## SrCaS2O8 (R-3), +1.6% uniaxial strain along [0001], other dimensions held
DFT-r2SCAN results
effective mass of electrons: 0.49 m₀

## orthorhombic CH4N2Se (Pmc21), shear strain of +3.6% between the [100] and [001] directions
EV93 results
effective mass of electrons: 2.57 m₀

## Pb2HfZrO6 (Fm-3m), on the lattice of Pb2HfTiO6
DFT-HSE06 results
effective mass of electrons: 0.27 m₀

## monoclinic Na4MgSi2Se6 (C2)
DFT-r2SCAN results
effective mass of electrons: 0.77 m₀

## K2NaSbO4 (I-4)
DFT-HSE06 results
remark: doubtful: it relaxed to a cell whose proportions differ from the given one's by over 8%
effective mass of electrons: 0.49 m₀

## 2H-CuAlO2 (P63/mmc), +1.5% biaxial strain in the (10-10) plane
AM05 results
effective mass of electrons: 0.60 m₀

## monoclinic Ca2GaSe4 (P21/c)
DFT-r2SCAN results
effective mass of electrons: 0.51 m₀

## Ba3Mg4Zn2Sb6 (P31m), -0.8% uniaxial strain along [11-20]
DFT-r2SCAN results
effective mass of electrons: 0.32 m₀

## CuPS3 (P42/mnm)
DFT-r2SCAN results
effective mass of electrons: 2.05 m₀

## SnS2 (Fd-3m)
DFT-HSE06 results
effective mass of electrons: 0.42 m₀

## cubic C4H12Br4FeAs (F-43m), at p = 2 GPa
r2SCAN+rVV10 results
remark: doubtful
effective mass of electrons: 6.47 m₀

## monoclinic MgCd3S2TeSe (Pm)
DFT-PBEsol results
effective mass of electrons: 0.12 m₀